Calculated properties

crystal & case & functional & remark & initial-state contribution to the Zn 1s binding energy shift from the average over Zn atoms in the defect-free film [eV] & Zn 1s binding energy shift without final-state effects, relative to the same atom in the absence of the defect [eV] \\
\hline
amorphous Ga-Zn oxide (Ga:Zn = 5:1) & Zn atom (bonded to 4 O; 3.55 Å from the defect) at an O vacancy (charge 0; the missing O was bonded to 3 Ga; nearest metals Ga at 1.5 Å, Ga at 1.6 Å, Ga at 2.2 Å, Ga at 3.1 Å and Zn at 3.5 Å) & r²SCAN & not checked against measurements; a learned potential made the glass; with the core hole its sign may differ & 0.28 & -0.12 \\
gallium zinc oxide (amorphous, 2 Ga per 1 Zn) & Zn atom (bonded to 5 O; to 4 O without the defect; 2.36 Å from the defect) at interstitial H (charge +1; as a hydroxyl; nearest metals Zn at 2.4 Å, Ga at 2.4 Å, Ga at 2.5 Å, Zn at 2.6 Å and Ga at 2.7 Å) & r²SCAN & not checked against measurements; a learned potential made the glass; without the cell's charged background, about 0.2 eV higher per unit of positive charge; with the core hole its sign may differ & -0.04 & 0.23 \\
gallium zinc oxide (amorphous, 1 Ga per 2 Zn) & Zn atom (bonded to 5 O; 2.35 Å from the defect) at interstitial H (charge -1; as a hydroxyl; nearest metals Zn at 2.2 Å, Zn at 2.4 Å, Zn at 2.4 Å, Zn at 2.4 Å and Zn at 2.7 Å) & r²SCAN & not checked against measurements; a learned potential made the glass; metals trap two of the electrons, and in HSE06 such forms are almost never as stable as charge +1; includes a lasting rearrangement of the glass; without the cell's charged background, about 0.2 eV higher per unit of positive charge; with the core hole its sign may differ & 0.02 & 0.24 \\
indium zinc oxide (amorphous, 1 In per 3 Zn) & Zn atom (bonded to 4 O; 3.94 Å from the defect) at an O vacancy with one H 4.1 Å away (charge -1; as H on metal; the missing O was bonded to 1 In and 3 Zn; the metals nearest to the vacant site are In at 1.4 Å, Zn at 1.8 Å, Zn at 2.1 Å, Zn at 2.7 Å and Zn at 3.3 Å) & r²SCAN & not checked against measurements; a learned potential made the glass; it may ionize in a larger cell; metals trap two of the electrons, and in HSE06 such forms are almost never as stable as charge +1; without the cell's charged background, about 0.2 eV higher per unit of positive charge; with the core hole its sign may differ & -0.25 & 0.12 \\
amorphous InGaZnO4 (cooled at 270 K/ps) & Zn atom (bonded to 4 O and 1 H; to 5 O without the defect; 1.79 Å from the defect) at an O vacancy with one H 2.3 Å away (charge -1; as H on metal; the missing O was bonded to 2 In and 2 Zn; the metals nearest to the vacant site are Zn at 1.6 Å, In at 1.8 Å, Zn at 1.9 Å, In at 2.3 Å and Ga at 3.4 Å) & r²SCAN & not checked against measurements; a learned potential made the glass; it may ionize in a larger cell; metals trap two of the electrons, and in HSE06 such forms are almost never as stable as charge +1; without the cell's charged background, about 0.2 eV higher per unit of positive charge; with the core hole its sign may differ & 0.46 & 0.41 \\
amorphous oxide with a metal composition of In:Ga:Zn = 1:2:1 & Zn atom (bonded to 5 O; 3.01 Å from the defect) at interstitial H (charge +1; as a hydroxyl; nearest metals Zn at 2.4 Å, Ga at 2.5 Å, In at 2.7 Å, Zn at 2.8 Å and Zn at 2.9 Å) & r²SCAN & not checked against measurements; a learned potential made the glass; without the cell's charged background, about 0.2 eV higher per unit of positive charge; with the core hole its sign may differ & 0.53 & 0.11 \\
gallium zinc oxide (amorphous, 1 Ga per 1 Zn) & Zn atom (bonded to 4 O; 3.74 Å from the defect) at interstitial H (charge -1; as a hydroxyl; nearest metals Zn at 2.4 Å, Zn at 2.5 Å, Ga at 2.6 Å, Ga at 2.8 Å and Zn at 3.0 Å) & r²SCAN & not checked against measurements; a learned potential made the glass; metals trap two of the electrons; includes a lasting rearrangement of the glass; without the cell's charged background, about 0.2 eV higher per unit of positive charge; with the core hole its sign may differ & -0.39 & -0.09 \\
amorphous oxide with a metal composition of In:Ga:Zn = 2:1:3 & Zn atom (bonded to 4 O; 3.74 Å from the defect) at interstitial H (charge -1; as H on metal; nearest metals Zn at 1.7 Å, Ga at 1.8 Å, In at 2.6 Å, Ga at 3.0 Å and Zn at 3.0 Å) & r²SCAN & not checked against measurements; a learned potential made the glass; usually not the lowest form at this charge; without the cell's charged background, about 0.2 eV higher per unit of positive charge; with the core hole its sign may differ & 0.28 & -0.16 \\
amorphous In-Ga-Zn oxide (In:Ga:Zn = 1:3:6) & Zn atom (with a share of the trapped electrons; neighbours O at 2.00, 2.02 and 2.05 Å; nearest metal Zn at 2.53 Å; 1.69 Å from the defect) at an O vacancy (charge 0; the missing O was bonded to 1 Ga and 3 Zn; nearest metals Zn at 1.7 Å, Zn at 1.7 Å, Zn at 1.9 Å, Ga at 2.1 Å and Ga at 3.3 Å) & r²SCAN & not checked against measurements; a learned potential made the glass; with the core hole its sign may differ & 0.67 & 0.38 \\
indium zinc oxide (amorphous, 1 In per 5 Zn) & Zn atom (bonded to 4 O; 2.27 Å from the defect) at interstitial H (charge -1; as a hydroxyl; nearest metals Zn at 2.3 Å, Zn at 2.3 Å, Zn at 2.5 Å, Zn at 2.5 Å and In at 2.6 Å) & r²SCAN & not checked against measurements; a learned potential made the glass; it may ionize in a larger cell; metals trap two of the electrons, and in HSE06 such forms are almost never as stable as charge +1; without the cell's charged background, about 0.2 eV higher per unit of positive charge; with the core hole its sign may differ & 0.25 & 0.29 \\
amorphous oxide with a metal composition of In:Ga:Zn = 1:1:4 & Zn atom (with a share of the trapped electrons; neighbours O at 1.94 and 2.06 Å; nearest metal Zn at 2.50 Å; 1.07 Å from the defect) at an O vacancy with one H 2.9 Å away (charge -1; as H on metal; the missing O was bonded to 4 Zn; the metals nearest to the vacant site are Zn at 1.1 Å, Zn at 1.6 Å, Zn at 2.2 Å, Zn at 3.2 Å and Zn at 3.3 Å) & r²SCAN & not checked against measurements; a learned potential made the glass; metals trap two of the electrons, and in HSE06 such forms are almost never as stable as charge +1; includes a lasting rearrangement of the glass; without the cell's charged background, about 0.2 eV higher per unit of positive charge; with the core hole its sign may differ & 1.02 & 1.08 \\
amorphous oxide with a metal composition of In:Ga:Zn = 3:2:1 & Zn atom (bonded to 4 O; to 5 O without the defect; 2.83 Å from the defect) at interstitial H (charge +1; as a hydroxyl; nearest metals Ga at 2.4 Å, Zn at 2.4 Å, Zn at 2.6 Å, In at 2.6 Å and In at 2.7 Å) & r²SCAN & not checked against measurements; a learned potential made the glass; without the cell's charged background, about 0.2 eV higher per unit of positive charge; with the core hole its sign may differ & 0.16 & 0.21 \\
amorphous In-Ga-Zn oxide (In:Ga:Zn = 1:1:2) & Zn atom (bonded to 4 O; 3.18 Å from the defect) at an O vacancy (charge +2; the missing O was bonded to 2 In and 2 Zn; nearest metals Zn at 2.3 Å, In at 2.3 Å, In at 2.4 Å, Zn at 2.9 Å and Zn at 3.2 Å) & r²SCAN & not checked against measurements; a learned potential made the glass; includes a lasting rearrangement of the glass; without the cell's charged background, about 0.2 eV higher per unit of positive charge; with the core hole its sign may differ & -0.07 & 0.27 \\
gallium zinc oxide (amorphous, 1 Ga per 5 Zn) & Zn atom (neighbours O at 1.86, 1.98, 2.05 and 2.12 Å; nearest metal Ga at 2.50 Å; 2.67 Å from the defect) at an O vacancy (charge +2; the missing O was bonded to 1 Ga and 2 Zn; nearest metals Zn at 2.0 Å, Zn at 2.7 Å, Ga at 2.7 Å, Zn at 2.8 Å and Zn at 3.0 Å) & r²SCAN & not checked against measurements; a learned potential made the glass; includes a lasting rearrangement of the glass; without the cell's charged background, about 0.2 eV higher per unit of positive charge; with the core hole its sign may differ & 0.65 & 0.85 \\
indium zinc oxide (amorphous, 1 In per 2 Zn) & Zn atom (bonded to 4 O; 3.61 Å from the defect) at an O vacancy holding two H (charge 0; as two H on metals; the missing O was bonded to 1 In and 3 Zn; nearest metals Zn at 1.9 Å, Zn at 2.0 Å, In at 2.1 Å, Zn at 2.7 Å and Zn at 2.9 Å) & r²SCAN & not checked against measurements; a learned potential made the glass; with the core hole its sign may differ & 0.05 & 0.02 \\
amorphous In-Ga-Zn oxide (In:Ga:Zn = 5:1:3) & Zn atom (neighbours O at 1.88, 1.89 and 2.02 Å; nearest metal Zn at 2.97 Å; 2.39 Å from the defect) at an O vacancy (charge +2; the missing O was bonded to 2 In and 2 Zn; nearest metals Zn at 2.4 Å, In at 2.6 Å, Zn at 2.6 Å, In at 2.7 Å and In at 3.3 Å) & r²SCAN & not checked against measurements; a learned potential made the glass; includes a lasting rearrangement of the glass; without the cell's charged background, about 0.2 eV higher per unit of positive charge; with the core hole its sign may differ & 1.08 & 0.93 \\
amorphous In-Ga-Zn oxide (In:Ga:Zn = 5:1:6) & Zn atom (bonded to 4 O and 1 H; to 5 O without the defect; 1.68 Å from the defect) at an O vacancy with one H 2.5 Å away (charge -1; as H on metal; the missing O was bonded to 2 In and 2 Zn; the metals nearest to the vacant site are In at 1.6 Å, In at 1.9 Å, In at 2.5 Å, Zn at 2.5 Å and Zn at 2.8 Å) & r²SCAN & not checked against measurements; a learned potential made the glass; it may ionize in a larger cell; metals trap two of the electrons, and in HSE06 such forms are almost never as stable as charge +1; includes a lasting rearrangement of the glass; without the cell's charged background, about 0.2 eV higher per unit of positive charge; with the core hole its sign may differ & 0.02 & 0.22 \\
amorphous oxide with a metal composition of In:Ga:Zn = 2:1:1 & Zn atom (bonded to 4 O; 3.54 Å from the defect) at an O vacancy (charge 0; the missing O was bonded to 3 In and 1 Zn; nearest metals Zn at 1.5 Å, In at 2.1 Å, In at 2.1 Å, In at 2.6 Å and In at 3.5 Å) & r²SCAN & not checked against measurements; a learned potential made the glass; it may ionize in a larger cell; with the core hole its sign may differ & -0.20 & 0.18 \\
amorphous In-Zn oxide (In:Zn = 1:1) & Zn atom (bonded to 4 O; 3.07 Å from the defect) at an O vacancy holding one H (charge +1; as H on metal; the missing O was bonded to 1 In and 3 Zn; nearest metals Zn at 2.0 Å, In at 2.2 Å, Zn at 2.3 Å, In at 3.0 Å and Zn at 3.1 Å) & r²SCAN & not checked against measurements; a learned potential made the glass; includes a lasting rearrangement of the glass; without the cell's charged background, about 0.2 eV higher per unit of positive charge; with the core hole its sign may differ & 0.12 & -0.11 \\
indium zinc oxide (amorphous, 2 In per 1 Zn) & Zn atom (bonded to 4 O; 3.46 Å from the defect) at an O vacancy holding two H (charge 0; as two H on metals; the missing O was bonded to 4 In; nearest metals In at 2.1 Å, In at 2.3 Å, In at 2.4 Å, In at 2.8 Å and Zn at 3.7 Å) & r²SCAN & not checked against measurements; a learned potential made the glass; with the core hole its sign may differ & 0.27 & -0.03 \\
amorphous oxide with a metal composition of In:Ga:Zn = 2:1:2 & Zn atom (bonded to 5 O; to 4 O without the defect; 3.91 Å from the defect) at interstitial H (charge +1; as a hydroxyl; nearest metals Zn at 2.3 Å, Ga at 2.5 Å, Zn at 2.5 Å, In at 2.7 Å and Ga at 2.9 Å) & r²SCAN & not checked against measurements; a learned potential made the glass; without the cell's charged background, about 0.2 eV higher per unit of positive charge; with the core hole its sign may differ & 0.08 & -0.12 \\
amorphous In-Ga-Zn oxide (In:Ga:Zn = 1:3:2) & Zn atom (bonded to 4 O; to 5 O without the defect; 1.95 Å from the defect) at an O vacancy (charge 0; the missing O was bonded to 2 Ga and 1 Zn; nearest metals Ga at 1.5 Å, Ga at 1.5 Å, Zn at 2.0 Å, Ga at 2.9 Å and Zn at 3.5 Å) & r²SCAN & not checked against measurements; a learned potential made the glass; with the core hole its sign may differ & 0.79 & 0.87 \\